DFT results

diffusion of the pair of substitutional In and a vacancy on Al sites along the Σ5 (310)[001] symmetric tilt grain boundary in L12 Al3Sc
functional: RPBE
remark: not checked against measurements
segregation energy from the same defect in bulk Al3Sc (negative if bound): -1.15 eV

diffusion of the interstitial O along the coincidence interface of Al3Sc(111) with Ti(0001), surface cell ratio 1:4, misorientation 0°, Ti strain ε1 = -1.6%, ε2 = -1.6%
functional: r²SCAN
remark: this method missed its lab check; an idealized interface; the defect probably lies lower away from the interface
segregation energy from the same defect in bulk Al3Sc (negative if bound): -1.57 eV

diffusion of the interstitial H along the coincidence interface of Al3Sc(111) with two sheets of graphene, surface cell ratio 3:16, relative rotation 30°, residual graphene strain 1.8% / 1.8%
functional: RPBE+D4
remark: the same calculation in r2SCAN missed its lab check; an idealized interface
segregation energy from the same defect in bulk Al3Sc (negative if bound): -1.09 eV